With GLLB-SC, we obtain for zincblende beryllium telluride an average electron effective mass of 0.36 m_e. Calculations on NaLiNb<sub>2</sub>O<sub>6</sub> (R3) with PBEsol yield an average electron effective mass of 1.15 m_e. With PBE+rVV10L, we obtain for AuBiCl<sub>4</sub> (C2/m) an average electron effective mass of 0.71 m_e. Calculations on a sheet of ZnTeMoO6 (on the lattice of CdTeMoO6) with PBEsol yield an average electron effective mass of 1.17 m_e. With PBEsol, we obtain for cubic CsPbBr3 (Pm-3m) (+2.25% shear strain between [001] and [110]) (remark: doubtful: the result may have an error that comes from the set-up or the analysis) an average electron effective mass of 0.21 m_e. Calculations on chalcopyrite CuBS<sub>2</sub> (+2.4% equibiaxial strain in (001)) with PBEsol yield an average electron effective mass of 0.43 m_e. Calculations on monoclinic zirconium(IV) oxide (+2% strain along [001], no Poisson relaxation) with PBEsol yield an average electron effective mass of 1.61 m_e. With PBE, we obtain for dirubidium trisulfide (Rb<sub>2</sub>S<sub>3</sub>) (Cmc2<sub>1</sub>) an average electron effective mass of 0.62 m_e. With WC, we obtain for KLiNb<sub>2</sub>O<sub>6</sub> (R3) an average electron effective mass of 1.18 m_e. Calculations on a freestanding sheet of SbNbC<sub>2</sub> (uniaxial strain ε<sub>yy</sub> = -1.2%, y in-plane and ⊥ shortest lattice vector) with GLLB-SC yield an average electron effective mass of 0.25 m_e. Calculations on GaAlO<sub>3</sub> (R-3c) with PBEsol yield an average electron effective mass of 0.31 m_e. Calculations on Ba3CaTa2O9 (P63/mmc) with AM05 yield an average electron effective mass of 0.86 m_e. With r2SCAN+SOC, we obtain for Pb<sub>3</sub>SnTi<sub>2</sub>O<sub>9</sub> (Cm) (+1% strain along [010], no Poisson relaxation) (remark: doubtful) an average electron effective mass of 1.42 m_e. With vdW-DF2, we obtain for YLuSi<sub>2</sub>O<sub>7</sub> (C2) ((001) biaxial strain, ε<sub>∥</sub> = +1.6%, ε<sub>⊥</sub> = 0) an average electron effective mass of 0.51 m_e. With PBEsol, we obtain for KBe2BO3F2 (R32) (at 20 GPa) an average electron effective mass of 3.04 m_e. Calculations on Hf<sub>5</sub>S<sub>3</sub>Se<sub>7</sub> (Cm) with PBE+D3(BJ) (remark: doubtful) yield an average electron effective mass of 0.49 m_e.